Formula & Symmetry & Case & Theory & Remark & Result \\
\hline
ZrSHBr & R3m & - & HSE06+D3(BJ) & - & theoretical band gap Eg 2.84 eV \\
Co5Ni3Cu2 & Pm & - & PBEsol & doubtful: it relaxed to a cell whose proportions differ from the given one's by over 8% & density of states within about 0.4 eV of the Fermi energy 1.090 states/eV per atom; DOS spin polarization near EF -66.63 %; maximum atom-resolved spin moment 1.710 μB \\
ZrNb5Ir2 & P-4m2, tetragonal & - & MS2 & doubtful: it includes the strain energy of another functional's geometry & formation energy per atom -0.41 eV per atom \\
Sc3Ir2Zn(110) & P4/mmm, tetragonal & 9.0 Å slab & HSE06 & doubtful & density of states within about 0.2 eV of the Fermi energy 0.567 states/eV per atom \\